* a-SiO2 after densification, one H2O molecule, most favorable site in one cell, center to nearest glass atom 2.06 Å before insertion, shortest contact after insertion 1.47 Å for H–O, no thermal motion: r2SCAN+rVV10 (remark: the glass is a bond-switching model) harmonic wavenumber of the guest with the glass held still (highest mode) 3340 cm-1, harmonic wavenumber of the guest with the glass held still (2nd highest mode) 3060 cm-1, harmonic wavenumber of the guest with the glass held still (3rd highest mode) 1580 cm-1, harmonic wavenumber of the guest with the glass held still (4th highest mode) 1030 cm-1, harmonic wavenumber of the guest with the glass held still (5th highest mode) 890 cm-1, harmonic wavenumber of the guest with the glass held still (6th highest mode) 680 cm-1